## hexagonal Zr3Hf3Ge2P in P-62m
LDA results
density of states within about 0.4 eV of the Fermi level: 0.414 states/eV per atom

## rhombohedral LiRuO3 in R-3c, Na_Li center, 1 out of 8
LDA results
remark: doubtful: a missing or small moment may come from starting with too little spin, or none
density of states within about 0.4 eV of the Fermi level: 0.626 states/eV per atom

## hexagonal Pd6SnSb2 in P-62m, v_Pd⁰ center (12-fold site), 27-site supercell
v2-sregTM results
density of states within about 0.4 eV of the Fermi level: 0.394 states/eV per atom

## trigonal SnPt4Se10 in P-3m1, v_Se⁰ center (site 4 of 5), 45-site supercell
rev-vdW-DF2 results
density of states within about 0.4 eV of the Fermi level: 0.236 states/eV per atom